* cleavage of the Sc–O bond by H2O2 (O–O bond retained) in water for the ScF2(H2O)-OSc(OH)2(H2O) cluster model of Sc2O3, extra explicit waters: 3, etchant: 1 M, path: new group binds to the metal first: LC-ωPBE-D3(BJ)/SMD//B3LYP-D4 (remark: this method missed its lab check; the change with temperature is unreliable; the metal has fewer neighbors than in many solids, so may react far more easily than its film; the metal may hold too few waters; ωB97M-V's barriers on metals are below measured ones; forms with a further bridge, which can be much lower, were left out) log10 of the pseudo-first-order Eyring rate constant per bond in s⁻¹ at 80 °C and 1 mol/L etchant 6.2
* clean Si0.25Ge0.75(001)-(2×1) surface, band of the rock of CH3 bonded to Si (mixed with the wag of SiH2 bonded to C and Si; 2 modes per cell) at the reacting site after the step SiH3CH3(g) → SiH2CH3* + H* (at the two atoms of one dimer (bare Si and bare Si)), A_cell = 2.5 nm²: rev-vdW-DF2 (remark: not checked against measurements; the product may have lower forms) IR intensity per cell with the field normal to the surface 87 km/mol
* α-quartz SiO2(10-10) with 7.6 vicinal silanols per nm², after replacing 5.3 OH per nm² by F, reaction OH(surface) + HF(g) → F(surface) + H2O(g), 1.31 nm² cell: r2SCAN+rVV10 (remark: not checked against measurements) mean energy of reaction for building up this coverage from zero -0.23 eV, mean reaction energy between 2.3 nm⁻² and this coverage -0.24 eV
* Ge(111) with a single hydrogen atom chemisorbed on each first-layer germanium atom, etch step (*Ge)3GeH + NF2(g) → (*Ge)3Ge• + NHF2(g) (NF2• taking H), 1.25 nm² slab model: HSE06-D3(BJ)//r2SCAN+rVV10 (remark: its k-points omit Γ, so the gap may be too wide) computed HOMO–LUMO gap of the thin slab before the step, including surface states 1.82 eV, vacuum-aligned HOMO level of the starting slab -4.88 eV, E_LUMO (slab, before reaction, vs. vacuum) -3.06 eV, computed transition-state bandgap of the thin slab with surface states 0.86 eV, computed E_g (thin slab with surface states, after the step, any gaseous product desorbed) 0.90 eV, highest occupied energy level of the slab relative to vacuum after the reaction step and removal of any gaseous product -4.88 eV
* Mo self-diffusion (bulk): RPBE+D4 (remark: the same calculation in r2SCAN missed its lab check) migration barrier of the Mo self-interstitial 0.05 eV
* amorphous-phase Y2Si2O7, reaction Y-O + NH3 → Y-NH2 + H-O of one molecule with one Y-O bond, at one representative 2.37 Å Y–O bond, attacked Y coordinated by 7 O, leaving O by 1 Si and 2 Y at 87° and 129° to that bond: rev-vdW-DF2 on r2SCAN+rVV10 geometries (remark: barely checked against measurements; a learned potential made the glass; other bonds change too; probably about 0.2 eV too low, to judge by coupled cluster on molecules; the search is unsure in glasses with a metal; the attacked bond doesn't fully break) transition state energy E_TS (referenced to the free gas and pristine glass) 2.68 eV, E_a (from the molecule's lowest state next to the bond) 0.81 eV
* Cl-substitutional P in freestanding ML BiOCl: rev-vdW-DF2 (remark: the same atoms are lower as another defect; not checked against measurements) formation energy when neutral (from black P and Cl2 gas) 4.53 eV
* zinc-blende GaAs (F-43m), Ga on As's site next to Se on As's site, charge -1, atom: Ga with 4 Ga at 2.35 to 2.37 Å, part of the defect: r2SCAN ΔSCF (remark: such values missed their lab check, which had only other elements; one k-point can split like atoms by about 0.3 eV) Ga 2p core-level binding energy shift from the defect-free crystal -1.99 eV, Ga 2p initial-state CLS vs. defect-free bulk -1.60 eV, screening contribution to the Ga 2p binding-energy shift with respect to the pristine crystal -0.39 eV
* CuAu-I ordered InGaAs2 (P-4m2), Se on As's site next to a vacancy of As, an ordered alloy, in the lowest form on its migration path: DFT (r2SCAN) (remark: the pair may not be bound; a rival form or path lies close; not checked against measurements) lowest diagonal component of the elastic dipole tensor in its principal axes, for charge state +2 and a Fermi level at the valence band edge (positive if it swells the crystal) -6.6 eV, second-largest principal value of the elastic dipole tensor P_ij at q = +2 with the Fermi level at the valence band edge (positive sign for expansion) -3.0 eV, maximum principal elastic dipole, charge +2, E_F − E_VBM = 0 (positive for expansion) 6.0 eV
* adsorbed H2O2 on the hydroxylated (001) surface of monoclinic HfO2, with 7.6 bridging OH groups per nm², molecularly adsorbed at 0.95 per nm²: r2SCAN+rVV10 shortest bond length between an O atom of the adsorbate and an Hf atom of the surface 2.38 Å, shortest H···O hydrogen-bond distance in O-H···O, adsorbate as donor 1.54 Å, largest adsorption-induced change in O-H bond length 0.063 Å, largest change in O-O bond length on adsorption 0.014 Å
* GaN(10-10) surface with each top-layer Ga capped by one OH and each top-layer N by one H, band of the Ga-O stretch of OH bonded to Ga (mixed with the antisymmetric Ga-N stretch of NH bonded to three Ga; 6 modes per cell), A_cell = 1.0 nm²: r2SCAN+rVV10 intensity-weighted harmonic frequency ΣI_iω_i/ΣI_i 648 1/cm, harmonic frequency with H replaced by D 626 1/cm
* β-gallium oxide (C2/m), Li–Be defect pair (Li_Ga–Be_Ga), charge 0, spin 1/2, on the Ga site with 4 O at a mean 1.84 Å and the Ga site with 4 O at a mean 1.84 Å, about C1 symmetry, nucleus: Ga with 4 O at 1.82 to 1.87 Å, 1.87 Å from the atom with the most spin: PBEsol on HSE06 geometries ⁶⁹Ga quadrupolar coupling constant C_Q -18.6 MHz, Voronoi spin population of the atom -0.002 electrons
* V_O with added S near the a-SiO2/a-InGaZnO4 interface, 5.6 Å into the a-SiO2 from interface 1: hybrid DFT (HSE06) (remark: one site in one model) integrated spin density in charge state 0 0.00 Bohr magnetons, shortest bond distance from the S atom, to a neighbouring Si, charge state 0 2.079 Å, IAO charge on the sulfur atom (q = 0) -0.44 e
* reaction Ni(Me-amd)2(g) + 4 H2O2(g) → Ni(s) + 4 CO2(g) + 4 HCN(g) + 11 H2(g), Me-amd: N,N'-dimethylacetamidinate: CCSD(T) with measured sublimation enthalpies Δ_rH(298 K) -6.37 eV
* diamond(111), with one H on each top C atom, after adsorbing 2.3 O per nm², removal of one surface atom as CO(g), A = 0.88 nm² per surface cell: r2SCAN+rVV10 (remark: not checked against measurements; an upper bound) lowest-energy removal cost among the sites examined, any ligands taken off the surface 4.99 eV
* B-for-Ni substitution in amorphous Ni50Zr50, average over sites: DFT (r2SCAN) (remark: not checked against measurements; a learned potential made the glass; only 2 sites gave a value) E_f of the substitutional defect relative to bulk B and bulk Ni 0.01 eV
* wurtzite BeO (P63mc), B on Be's site, net spin 1 μB at charge -2 and 0 μB at charge -3, in a metastable form at charge -2: hybrid DFT (HSE06) (remark: one charge is never the lowest (negative U); one vibration describes it poorly; such values missed their lab check) S_HR in charge state -2, from the geometry of charge state -3 34, effective phonon energy at charge -2, -2/-3 configuration coordinate 66 meV, S_HR in charge state -3, from the geometry of charge state -2 32, effective phonon energy at charge -3, -2/-3 configuration coordinate 72 meV, spectral width of the emission at T = 0 K (h⁺ capture, initial q = -3) 0.72 eV
* bixbyite In2O3 (Ia-3), Ca on In's site, C2-symmetric In site, charge +1, no free-carrier scattering, 1e20 defects/cm³: HSE06 (partly with r2SCAN force constants) + T-matrix and Boltzmann transport (remark: the same calculation in r2SCAN missed its lab check on dopants that give free carriers; the defect's scattering is probably a little low) mean phonon-defect scattering rate τ⁻¹ at 0.5 THz from the force-constant perturbation V_K alone 0.055 ns⁻¹, mean phonon-defect scattering rate τ⁻¹ at 1 THz from the force-constant perturbation V_K alone 0.88 ns⁻¹, mean phonon-defect scattering rate τ⁻¹ at 1.5 THz from the force-constant perturbation V_K alone 5.0 ns⁻¹, mean phonon-defect scattering rate τ⁻¹ at 2 THz from the force-constant perturbation V_K alone 20 ns⁻¹, mean phonon-defect scattering rate τ⁻¹ at 3 THz from the force-constant perturbation V_K alone 71 ns⁻¹, mean phonon-defect scattering rate τ⁻¹ at 4 THz from the force-constant perturbation V_K alone 76 ns⁻¹
* aqueous [WO3(C2H3NO2)]²⁻ ion, distorted trigonal bipyramidal, singlet, ligand bound by 1 O on N and 1 carbonyl O; ligand, in any protonation state: acetohydroxamate: B3LYP-D4/C-PCM with no outer waters zero-point energy correction 167.5 kJ mol⁻¹, CN(W) 5
* amorphous-phase GeO2, one triplet O2 molecule: r2SCAN+rVV10 (remark: not checked against measurements; a learned potential made the glass; the search can miss sites where the gas takes an electron or reacts) median lowest-site insertion energy E_ins (5 cells, free-gas reference, negative = bound) -0.30 eV, energy of solution from the free gas into the most stable site, zero-point energy included (negative if bound, median of 5 simulation cells) -0.27 eV
* Ru(0001), with a quarter layer of O in hcp hollows (2×2), surface O atom (bonded to Ru, and to Si of the adsorbate; 0.9 Å above the adsorbate-free surface's top heavy atom) beside intact adsorbed SiH2, coverage 0.99 per nm²: r2SCAN+rVV10 (remark: a bond of the surface opens) internuclear distance of the oxygen-ruthenium bond 2.05 Å, d(O–Si_ads) 1.63 Å
* monoclinic zirconia, Si–N defect pair (Si_Zr–N_O), minimum-energy configuration at every charge state: DD-r2SCAN (remark: not checked against measurements) relaxation volume in charge state +2 with the Fermi level at the valence band maximum 1.0 Å³, V_rel (q = +2, E_F = CBM) 1.6 Å³
* HfZrO4 (Pc), C on O's site next to Ga on Hf's site, an ordered alloy, in its lowest form at each charge: DD-r2SCAN (remark: not checked against measurements) relaxation volume in charge state +3 with the Fermi level at the valence band maximum 7.1 Å³, V_rel (q = +3, E_F = CBM) 13.6 Å³, slope of defect formation energy vs. (001) biaxial tensile strain, charge state +3, Fermi level at VBM -240 meV/%, ∂E_form/∂ε for [100] uniaxial loading with free lateral relaxation, tensile strain positive, charge +3, Fermi energy at the VBM -200 meV/%
* amorphous In-Zn oxide (In:Zn = 1:2), Zn atom (neighbours O at 1.87, 1.91 and 1.93 Å; nearest metal Zn at 2.79 Å; 2.8 Å from the defect) at an O vacancy (charge +2; the missing O was bonded to 4 Zn; nearest metals Zn at 2.0 Å, Zn at 2.4 Å, Zn at 2.8 Å, Zn at 2.8 Å and Zn at 3.1 Å): LAK ΔSCF on r2SCAN geometries (remark: not checked against measurements; a learned potential made the glass; includes a lasting rearrangement of the glass; without the cell's charged background, about 0.2 eV higher per unit of positive charge) XPS chemical shift ΔE_b of the Zn 2p level relative to its mean in the defect-free film 0.95 eV
* SiCl2F* → SiCl2* + F* step on ZrSi2(021) with Si termination and axes c < a < b: rev-vdW-DF2 (remark: not checked against measurements) surface reaction energy ΔE, each adsorbate in its own cell -0.11 eV
* elementary step cyclo[C(CH3)(O)CHCHCHCH]* + O* -> cyclo[C(CH3)(O)CHCCHCH]* + OH* on the Rh(100) surface: optB88-vdW//rev-vdW-DF2 (remark: the same calculation in rev-vdW-DF2 missed its lab check) activation energy E_a (reference: reactants adsorbed separately) 1.51 eV
* reaction AlH3(N(CH3)3)* → AlH3* + N(CH3)3* on Ir(111) precovered with 3.1 acac per nm², 1.61 nm² cell, acac: acetylacetonate: rev-vdW-DF2 (remark: this method missed its lab check on clean surfaces' barriers; the layer has a lower arrangement that the search missed; the barrier may be far too high, as the path may not begin at the reactant's lowest pose; the layer rearranges into a higher form than its reference, and a lower one may exist; the search may have missed a lower arrangement of the layer; any barrier to entering the layer is left out; only an estimate, as no saddle converged) transition-state energy relative to the gas-phase reactant -1.95 eV
* cubic Y2O3 (Ia-3), Zn on Y's site, charge -2, spin 1/2, on the Y site with 6 O at a mean 2.28 Å, about C1 symmetry, nucleus: Y with 6 O at 2.25 to 2.36 Å, 3.15 Å from the atom with the most spin: PBEsol on HSE06 geometries (remark: this charge is never the stable one; the isotropic part lacks core polarization) ⁸⁹Y isotropic hyperfine coupling constant -18.9 MHz, axial component b of the ⁸⁹Y hyperfine tensor (where A∥ = a + 2b) -2.03 MHz
* Br-Si(100) surface (2×1, 1 Br on each dimer atom), etch step (*Si)2(*SiBr)SiBr + MeOH(g) → (*Si)2(*SiBr)Si(OCH3) + HBr(g) (MeOH replacing Br), 1.18 nm² slab model: HSE06-D3(BJ)//r2SCAN+rVV10 (remark: its k-points omit Γ, so the gap may be too wide) computed HOMO–LUMO gap of the thin slab before the step, including surface states 1.93 eV, vacuum-aligned HOMO level of the starting slab -6.26 eV, E_LUMO (slab, before reaction, vs. vacuum) -4.33 eV, computed E_g (thin slab with surface states, after the step, any gaseous product desorbed) 1.93 eV, highest occupied energy level of the slab relative to vacuum after the reaction step and removal of any gaseous product -6.04 eV, lowest unoccupied orbital energy ε_LUMO of the slab relative to E_vac (post-step, any volatile product removed) -4.11 eV
* amorphous In-Ga-Zn-O (In:Ga:Zn = 2:1:2), In atom (bonded to 5 O; 2.52 Å from the defect) at an O vacancy with one H 3.2 Å away (charge -1; as H on metal; the missing O was bonded to 1 In, 1 Ga and 2 Zn; the metals nearest to the vacant site are Ga at 1.5 Å, In at 1.9 Å, Zn at 2.2 Å, In at 3.0 Å and In at 3.6 Å): LAK on r2SCAN geometries (remark: such values missed their lab check, which had only other elements; a learned potential made the glass; metals trap two of the electrons, and in HSE06 such forms are almost never as stable as charge +1; the sign means little, as η is near 1) indium-115 quadrupolar coupling C_Q -329 MHz
* an extra O atom in amorphous Ni50Ta50, in one cell, at the most stable site, with nearby atoms Ta 2.13, Ta 2.21, Ta 2.22, Ta 2.25, Ta 2.25, Ta 2.27 Å away: DFT (r2SCAN) (remark: a learned potential made the glass) ν_min of the three O modes (host fixed) 360 1/cm, vibrational wavenumber of O in the frozen host (intermediate of three modes) 404 1/cm, vibration frequency of the stiffest of the three oxygen modes in a static host 473 1/cm
* amorphous Ga-Zn oxide (Ga:Zn = 5:1), O atom (neighbours Ga at 1.86 Å (which has 3 O), Ga at 1.91 Å (5 O), Ga at 1.96 Å (5 O); 2.92 Å from the defect) at interstitial H (charge -1; as H on metal; nearest metals Ga at 1.5 Å, Ga at 2.5 Å, Ga at 2.8 Å, Ga at 2.9 Å and Ga at 2.9 Å): DFT (r2SCAN) (remark: not checked against measurements; a learned potential made the glass; usually not the lowest form at this charge; includes a lasting rearrangement of the glass; without the cell's charged background, about 0.2 eV higher per unit of positive charge; with the core hole its sign may differ) initial-state ΔBE(O 1s) vs. the O mean in the defect-free film -0.53 eV, initial-state chemical shift of the O 1s XPS binding energy from the same atom's defect-free value -0.43 eV